DFT results

Ge$_{4}$O$_{8}$WZr in #10 | LAK (remark: doubtful: it includes the strain energy of another functional's geometry) | ΔE$_{f}$: -1.8 eV atom⁻¹
ordered Ta$_{0.5}$Nb$_{0.5}$N in #44 | PBEsol (remark: doubtful) | static relative permittivity: 26
Ag$_{2}$KPS$_{4}$ in #121, pressurized to 6 GPa | PBEsol | ΔV/V$_{0}$: -11.39 %
Zr3SiO8 in P4/mmm | r2SCAN | orientationally averaged effective hole mass (harmonic average): 1.054 m0
ordered AgTa$_{0.5}$Nb$_{0.5}$O$_{3}$ in #146 | HSE06@PBE | computed VBM–CBM gap: 3.6 eV
AgNa$_{3}$O in #221, -1.6% equibiaxial strain in (001) | PBEsol (remark: without LO-TO splitting) | highest optical phonon frequency at Γ: 381 cm⁻¹
Au6GaAlF12 in R-3m | HSE06@PBE | computed minimum direct band gap: 1.067 eV
ferrous oxide in #225, -1% equibiaxial strain in (001) | PBE | computed VBM–CBM gap: 0.0 eV
hcp cobalt metal, ε$_{biax}$ = +1.6% in the (0001) plane, all other strains zero | PET-OMat-S (machine-learned potential) | softest optical mode frequency at q = 0 (negative if unstable): 147.0 cm⁻¹
CrMo$_{2}$Sc in #10, -1% equibiaxial strain in (100) | PBEsol | largest Cr–ligand distance in the first coordination shell: 2.781 Å | perpendicular strain ε$_{⊥}$ along the (100) normal: 1.209 %
rutile ferrous fluoride in #136, -1% equibiaxial strain in (001) | r2SCAN | cell length a: 4.600 Å | c-axis lattice parameter: 3.364 Å | density: 4.377 g/cm^3 | distance from iron to the closest atom in its first coordination shell: 1.965 Å | largest Fe–ligand distance in the first coordination shell: 2.119 Å | perpendicular strain ε$_{⊥}$ along the (001) normal: 1.025 %; vs measured: unstrained FeF2 (rutile, P42/mnm): a = 4.7, c = 3.31 Å, density = 4.28 g/cm³
CoFe$_{2}$V in #123, +0.75% axial strain in the [100] direction | MACE-MPA-0 (machine-learned potential) | strain energy E$_{s}$: 0.238 meV atom⁻¹ | σ (uniaxial, tension positive): 0.855 GPa